First-principles data

| Compound | Case | Functional | Remark | Result |
|---|---|---|---|---|
| a-SiO2 with CH3 bonded to surface Si at 4.1 groups/nm² | surface Si atom (bonded to 2 O and C, and to O of the adsorbate; 0.4 Å below the adsorbate-free surface's top heavy atom) beside reacted Hf(OiPr)4 (split into C9H21HfO3 (on O) and C3H7O (on Si)), adsorbed at a surface density of 0.34 × 10¹⁴ per cm² | HSE06 ΔSCF on r²SCAN+rVV10 geometries | its lab check passed, but had no case like this; one small patch, and a learned potential made the glass; other products may be lower | Si 2p3/2 core-level binding energy (CLBE, from the surface's pre-adsorption vacuum level, aligned to one measured peak) 107.42 eV; Si 2p3/2 BE shift from the substrate signal -0.68 eV |
| fluorinated monoclinic HfO2(-111), with 18.3 F per nm² | surface Hf atom (bonded to 3 O and 5 F, and to N of the adsorbate; 1.6 Å below the adsorbate-free surface's top heavy atom) beside intact adsorbed Zr(NMe2)4, coverage 0.76 per nm² | r²SCAN on r²SCAN+rVV10 geometries | the surface is metastable, as it has a lower form; a bond of the surface opens | ground-state QTAIM charge of Hf 2.70 e |